Calculated properties

[DD-PBE0 on HSE06 geometries] rutile SnO2 (space group P42/mnm), Nb on Sn's site next to Zn on Sn's site, charge 0, spin 1/2, about Cs symmetry, nucleus: Zn with 5 O at 2.00 to 2.27 Å, part of the defect, 2.27 Å from the atom with the most spin: quadrupole coupling eQVzz/h of ⁶⁷Zn = 19.8 MHz, net spin on the atom (in its Voronoi cell) = -0.004 electrons
[DD-PBE0 on HSE06 geometries] anatase (TiO2), Zn substituting for Ti, charge -1, spin 1/2, about C2v symmetry, nucleus: Zn with 6 O at 2.01 to 2.21 Å, part of the defect, 2.21 Å from the atom with the most spin (remark: this charge is never the stable one): quadrupole coupling eQVzz/h of ⁶⁷Zn = 11.9 MHz, net spin on the atom (in its Voronoi cell) = 0.001 electrons